## amorphous InGaZnO4 (cooled at 270 K/ps), O atom (bonded to 1 In and 2 Ga; 3.24 Å from the defect) at an O vacancy holding one H (charge -1; as H on metal; the missing O was bonded to 2 In, 1 Ga and 1 Zn; nearest metals Ga at 1.8 Å, Zn at 1.9 Å, In at 2.3 Å, In at 3.5 Å and In at 3.6 Å)
r2SCAN results
remark: such values missed their lab check; a learned potential made the glass; metals trap two of the electrons, and in HSE06 such forms are almost never as stable as charge +1; includes a lasting rearrangement of the glass
C_Q(¹⁷O): 4.30 MHz
quadrupolar asymmetry: 0.38

## amorphous 5:1:3 indium-gallium-zinc oxide, O atom (bonded to 3 In and 1 Zn; 3.86 Å from the defect) at interstitial H (charge -1; as H on metal; nearest metals In at 1.8 Å, Ga at 2.0 Å, Ga at 2.6 Å, Zn at 2.8 Å and In at 3.4 Å)
r2SCAN results
remark: such values missed their lab check; a learned potential made the glass; usually not the lowest form at this charge
C_Q(¹⁷O): 2.77 MHz
quadrupolar asymmetry: 0.49

## amorphous In-Ga-O with In:Ga = 3:1, O atom (neighbours Ga at 1.82 Å (which has 4 O), In at 2.05 Å (5 O), In at 2.22 Å (7 O); 2.52 Å from the defect) at an O vacancy holding two H (charge 0; as two H on metals; the missing O was bonded to 1 In and 2 Ga; nearest metals Ga at 1.8 Å, In at 2.2 Å, Ga at 2.5 Å, Ga at 2.9 Å and Ga at 3.5 Å)
HSE06 on r2SCAN geometries results
remark: such values missed their lab check; a learned potential made the glass
C_Q(¹⁷O): 5.92 MHz
quadrupolar asymmetry: 0.11